First-principles data

Task: estimate the DFT-PBEsol result for tetragonal BaCu₂BP (I4mm, No. 107) (cell parameters taken from BaIr₂BP).
Answer: electron-phonon resistivity at 300 K 59.2 micro-ohm cm

Task: estimate the DFT-r2SCAN result for hexagonal WRuSi₂ (P6̄m2, No. 187).
Answer: electron-phonon resistivity at 300 K 24.9 micro-ohm cm

Task: estimate the DFT-PBEsol result for orthorhombic NbTiMo₄ (Cmm2, No. 35).
Answer: electron-phonon resistivity at 300 K 13.3 micro-ohm cm

Q: What does DFT-PBEsol give for tetragonal Ba₂Al₇Si (P4̄m2, No. 115)?
A: The electron-phonon resistivity at 300 K is 28.0 micro-ohm cm.

Q: What does DFT-PBEsol give for cubic Ti₂NbPt (Fm3̄m, No. 225)?
A: The electron-phonon resistivity at 300 K is 28.8 micro-ohm cm.

Task: estimate the DFT-PBEsol result for β-Sn (I41/amd) (+3% uniaxial strain along [110]).
Answer: electron-phonon resistivity at 300 K 10.3 micro-ohm cm
Measurements on unstrained Sn (I41/amd) find a resistivity of 11.4 μΩ cm (average value).

Task: estimate the DFT-PBEsol result for tetragonal ZrNb₂Si₂ (P4/mbm, No. 127).
Answer: electron-phonon resistivity at 300 K 25.9 micro-ohm cm

Task: estimate the DFT-PBEsol result for Ti2InN (R-3m).
Answer: electron-phonon resistivity at 300 K 48.7 micro-ohm cm

Q: What does DFT-r2SCAN give for orthorhombic Ta₂HfW₃ (Cmmm, No. 65) (cell parameters taken from Ta₂NbW₃)?
A: The electron-phonon resistivity at 300 K is 14.5 micro-ohm cm.

Task: estimate the DFT-r2SCAN result for tetragonal Sr₄ZnAl (P4/mmm, No. 123).
Answer: electron-phonon resistivity at 300 K 42.6 micro-ohm cm

Task: estimate the DFT-r2SCAN result for Mo3C2 (C2/m) (remark: doubtful).
Answer: electron-phonon resistivity at 300 K 102.1 micro-ohm cm
When Mo3C2 (phase not stated) is measured, the resistivity is 49 μΩ cm (298 K).

Q: What does DFT-PBEsol give for tetragonal TiHfCu₂Ge₄ (P4mm, No. 99)?
A: The electron-phonon resistivity at 300 K is 26.5 micro-ohm cm.